With HSE06 hybrid DFT, we obtain for F on O's site in HfZrO4 (Pc) (an ordered alloy, in its lowest form at each charge) (remark: the supercell may bias an open shell's anisotropy; it may have changed its form; not checked against measurements) a CTL (0/-1) referenced to the valence band edge, +2% in-plane biaxial strain on (001) of 5.301 eV.
Calculations on a complex of a fluorine atom occupying an oxygen lattice site and a silicon vacancy defect in alpha-quartz SiO2 (P3_221) (lowest-energy configuration for each charge state) with HSE06 hybrid DFT (remark: the supercell may bias an open shell's anisotropy; it may have changed its form; not checked against measurements) yield a CTL (+1/0) referenced to the valence band edge, +2% in-plane biaxial strain on (001) of 2.333 eV.
With HSE06 hybrid DFT, we obtain for a boron atom occupying a carbon lattice site in 4H-SiC (lowest-energy configuration for each charge state) (remark: a charge isn't stable at this strain; not checked against measurements) a CTL (+1/0) referenced to the valence band edge, +2% in-plane biaxial strain on (001) of -0.042 eV.
With HSE06 hybrid DFT, we obtain for a complex of an oxygen atom occupying a nitrogen lattice site and a silicon antisite on the nitrogen site in beta-Si3N4 (P6_3/m) (lowest-energy configuration for each charge state) (remark: the supercell may bias an open shell's anisotropy; a charge isn't stable at this strain; not checked against measurements) a CTL (-1/-2) referenced to the valence band edge, +2% in-plane biaxial strain on (001) of 3.848 eV.
With HSE06 hybrid DFT, we obtain for Zn on Ga's site in β-Ga2O3 (C2/m) (in its lowest form at each charge) (remark: the supercell may bias an open shell's anisotropy; a charge isn't stable at this strain; not checked against measurements) a CTL (+1/0) referenced to the valence band edge, +2% in-plane biaxial strain on (001) of 0.849 eV.
Calculations on a complex of a boron atom occupying a silicon lattice site and an oxygen vacancy defect in zircon-type HfSiO4 (lowest-energy configuration for each charge state) with HSE06 hybrid DFT (remark: the supercell may bias an open shell's anisotropy; it may have changed its form; not checked against measurements) yield a CTL (+2/+1) referenced to the valence band edge, +2% in-plane biaxial strain on (001) of 0.176 eV.
Calculations on a chromium atom occupying a lanthanum lattice site in A-type La2O3 (lowest-energy configuration for each charge state) with HSE06 hybrid DFT (remark: the supercell may bias an open shell's anisotropy; a charge isn't stable at this strain; not checked against measurements) yield a CTL (0/-1) referenced to the valence band edge, +2% in-plane biaxial strain on (001) of 2.526 eV.
Calculations on a complex of a fluorine atom occupying an oxygen lattice site and a fluorine atom occupying an oxygen lattice site in alpha-Al2O3 (lowest-energy configuration for each charge state) with HSE06 hybrid DFT (remark: it may have changed its form; not checked against measurements) yield a CTL (0/-2) referenced to the valence band edge, +2% in-plane biaxial strain on (001) of 7.423 eV.